- Ca3Fe2Si3O12 [Ia-3d]: r2SCAN elastic constant C33 282 GPa, elastic constant C44 81.6 GPa, elastic constant C66 81.6 GPa [experimental value: C44 85 GPa (andradite, garnet, single crystal, 298 K, 96 mol% andradite)]
- scheelite-type LiLuF₄: revPBE bulk modulus 73 GPa [experimental value: bulk modulus 85 GPa (scheelite, 298 K, Birch-Murnaghan fit, synchrotron powder XRD)]
- K₃Ta₂AsS₁₁ [Cc], structure relaxed at the r²SCAN level: HSE06 with spin-orbit coupling calculated band gap 2.8 eV [experimental value: optical gap 2.21 eV (powder, electronic absorption spectroscopy)]
- Mg₂Si [Fm3̄m]: B3LYP bulk modulus 55 GPa [experimental value: bulk modulus 55 GPa]
- α-Li₂O, structure relaxed at the r²SCAN level: CAM-B3LYP calculated band gap 10.0 eV [experimental value: band gap 8.0 eV (single crystal)]
- LuFe₂O₄ [R3̄m]: r2SCAN+U spin moment of Fe 3.79 μB
- K₂CuIn₃Se₆ [C2/c]: revPBE+D3 (remark: it relaxed far from the starting structure) lattice constant a 11.426 Å, lattice constant b 11.434 Å, lattice constant c 21.210 Å, cell angle β 101.36 degrees
- K2AgVS4 [Fddd]: r2SCANh calculated least direct gap 2.32 eV